DFT results

rhombohedral NaHgF3 (R3c)
functional: HSE
remark: doubtful: two programs disagree under PBEsol
theoretical bandgap energy: 3.3 eV

trigonal Li3PrSb2(10-10) (P-3m1), 7.9 Å film
functional: r²SCAN
theoretical bandgap energy: 0.0 eV

tetragonal TaNbC2 (I4_1/amd)
functional: PBEsol+DMFT
theoretical bandgap energy: 0.0 eV

monoclinic Hf4Ni3Au (Pm)
functional: LDA
theoretical bandgap energy: 0.0 eV

BaGeP2 (I-42d), (110) surface, 20.3 Å film
functional: HISS
theoretical bandgap energy: 1.6 eV

orthorhombic Al2Se3 (Imm2)
functional: HSE03
theoretical bandgap energy: 2.3 eV
measured: Al2Se3 (wurtzite, P63mc): band gap 3.1 eV (298 K)

rhombohedral Sr2SbBr(11-20) (R-3m), 4.7 Å film
functional: HSE12
theoretical bandgap energy: 1.9 eV

tetragonal PdZn8(1 0 0) (I4/mmm), 8.1 Å film
functional: HSE
theoretical bandgap energy: 0.0 eV

Y4CuZn2Ga (R-3m), (11-20) surface, 7.4 Å film
functional: HSE
theoretical bandgap energy: 0.0 eV

La6IrCo (R-3), (10-10) surface, 7.8 Å film
functional: vdW-DF-C09
theoretical bandgap energy: 0.0 eV

trigonal Mg2PbS3(11-20) (P-3m1), 7.6 Å film
functional: WC
theoretical bandgap energy: 1.6 eV

tetragonal Ta8Co(1 1 0) (I4/mmm), 13.5 Å film
functional: HISS
theoretical bandgap energy: 0.0 eV

LaPdSn (Pnma)
functional: MS-PBEl
theoretical bandgap energy: 0.0 eV

Y4Rh2Au, (10-11) thin film, about 12 Å thick (on the ordered crystal's own axes)
functional: HSE
theoretical bandgap energy: 0.0 eV

orthorhombic Li2BeGe (Imm2)
functional: HSE
theoretical bandgap energy: 0.6 eV

tetragonal Rb2InBr5 (P4/mmm)
functional: B3LYP
theoretical bandgap energy: 3.1 eV

Rh4Co (C2/m)
functional: OFR2
theoretical bandgap energy: 0.0 eV

monoclinic Mg3LuSc2N3O3 (C2/m)
functional: HSE
theoretical bandgap energy: 1.9 eV

tetragonal BaPd2Sb2(1 0 0) (P4/nmm), 9.4 Å film
functional: GGA-PBEsol
theoretical bandgap energy: 0.0 eV

rhombohedral CaPS3 (R-3), 2D sheet, 4 layers
functional: HISS
theoretical bandgap energy: 4.4 eV

monoclinic AlIn2GaSe2S2 (Cm)
functional: HSE06+D3
remark: doubtful: it relaxed to a cell whose proportions differ from the given one's by over 8%
theoretical bandgap energy: 2.3 eV

monoclinic Ba2OHI(1 0 0) (C2/m), 6.1 Å film
functional: r²SCAN+D3(BJ)-ATM
theoretical bandgap energy: 3.6 eV

orthorhombic Ti3VO8 (Immm)
functional: GAM
theoretical bandgap energy: 0.0 eV

orthorhombic Bi2As2Se3O4 (Amm2)
functional: LDA
theoretical bandgap energy: 0.0 eV